Computed values

r2SCAN+rVV10 predicts that Cl$_{4}$ISb (No. 1) has an electron effective mass m$_{e}$* along the a direction of 0.11 m₀, a m$_{e}$* at 21° from [111] of 15 m₀ and a m$_{e}$* at 5° from [01$\bar{1}$] of 48 m₀.

r2SCAN+rVV10 gives ClS$_{4}$U (No. 2) an electron effective mass m$_{e}$* at 3° from a of 2.4 m₀ and a m$_{e}$* at 18° from the ab-plane normal of 28 m₀.

r2SCAN+rVV10 gives ordered GeTe$_{0.25}$Se$_{0.75}$ (No. 160) an effective mass of electrons in the (001) plane of 0.31 m₀ and a m$_{e}$*[001] of 0.16 m₀.

r²SCAN predicts that Rb3Al2H9 (P63/mmc) has an effective mass of electrons in the (001) plane of 0.49 m₀ and a m$_{e}$*[001] of 0.75 m₀.